the aqueous oxidation of the Ge-Si bond of Ge(OH)F2-SiH3 (a cluster model of SiGe) by peracetic acid (3 further explicit waters, etchant at 1 mol/L, multistep oxidation) was studied in PBE0-D3(BJ)/SMD//B3LYP-D4 (remark: this method missed its lab check; B3LYP-D4 and ωB97M-V disagree, so the saddle may be misplaced; ωB97M-V's barriers for Ge and SiGe are far above those from measured etch rates), where its largest free energy barrier at 25 °C measured from the reactants or any preceding on- or off-pathway minimum equals 38.4 kJ mol⁻¹ and its log10 of the reaction rate per bond in 1/s from the Eyring equation at 25 °C with 1 M etchant equals 6.1.

Within PBE0-D3(BJ)/SMD//B3LYP-D4, the aqueous cleavage of the Si-C bond of Si(OH)3-CH3 (a cluster model of a low-k organosilicate) by water (1 further explicit water, in pure water, an alternative to the lowest path found, dissociative path) (remark: this method missed its lab check; rough, as a constrained structure stands in for a saddle) is found to have a Gibbs free energy barrier at 25 °C (largest rise from the reactants or any preceding minimum) of 209.5 kJ mol⁻¹.

Within r2SCAN-D4/SMD//B3LYP-D4, acid hydrolysis of the In–P bond in the InP cluster model In(OH)$_{2}$(H$_{2}$O)-PH$_{2}$ by aqueous H$_{3}$O⁺ (microsolvated by 2 additional H2O, c(etchant) = 1 mol/L, bond hydrolysis) (remark: this method missed its lab check; the metal has fewer neighbors than in many solids, so may react far more easily than its film; the metal may hold too few waters; ωB97M-V's barriers on metals are below measured ones) is found to have a Gibbs free energy barrier at 25 °C (largest rise from the reactants or any preceding minimum) of 75.1 kJ mol⁻¹ and a log10 of the reaction rate per bond in 1/s from the Eyring equation at 25 °C with 1 M etchant of -0.4.

the aqueous cleavage of the Si-H bond of SiH(NH2)2-H (a cluster model of hydrogen-rich nitride or polysilazane) by HF2⁻ (3 further explicit waters, etchant at 1 mol/L, an alternative to the lowest path found, associative path) was studied in ωB97M-V/C-PCM//B3LYP-D4 (remark: this method missed its lab check), where its Gibbs free energy barrier at 25 °C (largest rise from the reactants or any preceding minimum) equals 100.1 kJ mol⁻¹.

the aqueous cleavage of the Ge-Si bond of Ge(OH)2-Si on an edge of a ten-atom cage cut from silicon and capped with H, as on a (100) face, with Si elsewhere (a cluster model of SiGe) by HF (3 additional explicit waters, etchant concentration 1 mol/L, associative mechanism, alternative to the lowest-energy path located) was studied in ωB97M-V/SMD//B3LYP-D4 (remark: this method missed its lab check; ωB97M-V's barriers for Ge and SiGe are far above those from measured etch rates), where its Gibbs free energy barrier at 25 °C (largest rise from the reactants or any preceding minimum) equals 128.7 kJ mol⁻¹.

Within r2SCAN-D4/SMD//B3LYP-D4, the aqueous cleavage of the In-O bond of In(OH)2(H2O)-OZn(OH)(H2O)2 (a cluster model of an oxide of In, Ga, Zn or Sn, such as IGZO or ITO) by water (3 extra explicit H2O, pure water, hydrolysis reaction) (remark: this method missed its lab check; the metal has fewer neighbors than in many solids, so may react far more easily than its film; the metal may hold too few waters; ωB97M-V's barriers on metals are below measured ones; forms with a further bridge, which can be much lower, were left out) is found to have a Gibbs free energy barrier at 25 °C (largest rise from the reactants or any preceding minimum) of 28.6 kJ mol⁻¹ and a decadic logarithm of the Eyring–Polanyi rate per bond in s⁻¹ at 25 °C in neat water of 7.8.

the aqueous reaction in which H$_{2}$SO$_{5}$ oxidizes the silicon–silicon bond of SiH(OH)-Si on an edge of the hydrogen-capped ten-silicon cage representing the silicon (100) face (3 more H2O in the explicit shell, preassociated etchant at 1 mol/L, alternative to the lowest route, oxidation in one elementary step) was studied in PBE0-D3(BJ)/SMD//B3LYP-D4 (remark: this method missed its lab check), where its Gibbs free energy barrier at 25 °C (largest rise from the reactants or any preceding minimum) equals 95.8 kJ mol⁻¹.

Within ωB97M-V/C-PCM//B3LYP-D4, HF-assisted hydrolysis of the Si–O bond in the SiO$_{2}$ cluster model SiF$_{3}$-OSiH$_{3}$ in aqueous solution (3 added explicit waters, c(etchant) = 1 mol/L, along the associative path) (remark: this method missed its lab check; another of the molecules may react from a side branch more easily) is found to have a Gibbs free energy barrier at 25 °C (largest rise from the reactants or any preceding minimum) of 54.0 kJ mol⁻¹.

Within LC-ωPBE-D3(BJ)/SMD//B3LYP-D4, the reaction SiH(OSiH$_{3}$)(SiH$_{3}$)-SiH$_{3}$ + NH$_{2}$O⁻ (Si-Si cleavage, aqueous, Si native oxide cluster model) (3 added explicit waters, c(etchant) = 1 mol/L, along the associative path) (remark: this method missed its lab check) is found to have a Gibbs free energy barrier at 25 °C (largest rise from the reactants or any preceding minimum) of 66.1 kJ mol⁻¹ and a log10 of the reaction rate per bond in 1/s from the Eyring equation at 25 °C with 1 M etchant of 1.2.

SiF$_{3}$-H Si-H oxidation by H$_{2}$O$_{2}$ with NH$_{3}$, aqueous (stepwise oxidation by 1 molar preassociated etchant with 3 added explicit waters) was studied in ωB97M-V/SMD//B3LYP-D4 (remark: this method missed its lab check; probably too high, as this functional overestimates saddles with a long O-O bond), where its largest free energy barrier at 25 °C measured from the reactants or any preceding on- or off-pathway minimum equals 87.5 kJ mol⁻¹ and its log10 of the Eyring rate constant per bond (s⁻¹) at 25 °C and 1 M preassociated etchant equals -2.5.

Within LC-ωPBE-D3(BJ)/SMD//B3LYP-D4, F⁻ attack on the germanium model cluster Ge(OH)F$_{2}$-GeH$_{3}$ with Ge–Ge bond rupture in aqueous solution (3 added explicit waters, c(etchant) = 1 mol/L, along the associative path) (remark: this method missed its lab check; B3LYP-D4 and ωB97M-V disagree, so the saddle may be misplaced; ωB97M-V's barriers for Ge and SiGe are far above those from measured etch rates) is found to have a Gibbs free energy barrier at 25 °C (largest rise from the reactants or any preceding minimum) of 161.1 kJ mol⁻¹ and a log10 of the reaction rate per bond in 1/s from the Eyring equation at 25 °C with 1 M etchant of -15.4.

Within ωB97M-V/SMD//B3LYP-D4, SiF$_{3}$-H Si-H oxidation by H$_{2}$O$_{2}$ with HCl, aqueous (stepwise oxidation by 1 molar preassociated etchant with 3 added explicit waters) (remark: this method missed its lab check) is found to have a Gibbs free energy barrier at 25 °C (largest rise from the reactants or any preceding minimum) of 96.0 kJ mol⁻¹ and a log10 of the Eyring rate constant per bond (s⁻¹) at 25 °C and 1 M preassociated etchant of -4.0.